Computed values

Within GGA-PBE, AlN (#187) (at p = 3 GPa) is found to have an enthalpy relative to the wurtzite phase of 788.5 meV per atom.
zincblende SiGe (at p = 2 GPa) was studied in PET-OMat-S (machine-learned potential), where its enthalpy relative to the wurtzite phase equals -6.56 meV per atom.